Computed values

r2SCAN+rVV10 gives CuAsO3 (space group Pmma) a states at the Fermi level of 0.058 per eV per atom. r2SCAN predicts that Hf4CuAg (space group P4/mmm) has a states at the Fermi level of 0.50 per eV per atom.